First-principles data

alpha-EuB₃O₆ by r2SCAN meta-GGA (remark: elastically unstable) => calculated density 4.64 g cm⁻³
SbSI in Pnma by r2SCAN+rVV10 (remark: elastically unstable) => calculated density 4.75 g cm⁻³; vs measured: density 5.33 g/cm³ (308 K, X-ray)
La5 Tl3 in No. 140 by r2SCAN meta-GGA => calculated density 8.15 g cm⁻³
Ag2 Mn1 O6 P1 in No. 12 by r2SCAN+U => calculated density 5.51 g cm⁻³
C1 La1 N1 Rh1 in No. 129 by r2SCAN meta-GGA (remark: elastically unstable) => calculated density 8.17 g cm⁻³
In1 La1 O3 in No. 167 by r2SCAN meta-GGA => calculated density 7.12 g cm⁻³
As4 Ga2 Sr3 in No. 12 by r2SCAN+rVV10 (remark: elastically unstable) => calculated density 4.92 g cm⁻³; vs measured: As4 Ga2 Sr3 (C2/c): density 4.847 g/cm³ (single crystal, 200 K, calculated from X-ray cell)
ordered ZnGa₁.₅Al₃.₅ in No. 10 by r2SCAN meta-GGA => calculated density 4.41 g cm⁻³
Ba2 Nb6 O21 Te2 in No. 12 by r2SCAN meta-GGA => calculated density 5.16 g cm⁻³
Co1 Rh5 Ta6 in No. 71 by r2SCAN meta-GGA => calculated density 14.9 g cm⁻³
Bi2 Ru1 Sc3 Y3 in No. 189 by r2SCAN+rVV10 => calculated density 6.70 g cm⁻³
Ca2 Cu1 Ga3 Ge4 in No. 115 by r2SCAN meta-GGA => calculated density 5.37 g cm⁻³
O6 Se2 Sn1 in No. 14 by r2SCAN meta-GGA => calculated density 4.57 g cm⁻³; vs measured: density 4.68 g/cm³ (β, monoclinic, single crystal, calculated from X-ray cell)
As1 Ga2 S4 in No. 126 by r2SCAN meta-GGA => calculated density 3.60 g cm⁻³
ordered GeTe₀.₅Se₀.₅ in No. 26 by r2SCAN+rVV10 => calculated density 5.76 g cm⁻³
Sr2NiZn4Ga3 in P-4m2 by r2SCAN meta-GGA => calculated density 6.00 g cm⁻³
Al3 Co1 Ti12 in No. 123 by r2SCAN meta-GGA => calculated density 4.57 g cm⁻³
Ga3 Zn5 in No. 123 by r2SCAN meta-GGA => calculated density 7.19 g cm⁻³
Ag1 Co2 F8 Ni1 in No. 65 by r2SCAN+U (remark: elastically unstable) => calculated density 4.96 g cm⁻³
BaPt2Si in Pnma by r2SCAN meta-GGA => calculated density 10.2 g cm⁻³
Co1 Cu1 La2 O6 in No. 148 by r2SCAN+U => calculated density 7.08 g cm⁻³
Ag3 Zn4 in No. 71 by r2SCAN meta-GGA => calculated density 9.07 g cm⁻³
Zr5Pt3 in P63/mcm by r2SCAN meta-GGA => calculated density 10.9 g cm⁻³
Al4 In3 Mg1 Sr2 in No. 115 by r2SCAN meta-GGA => calculated density 4.32 g cm⁻³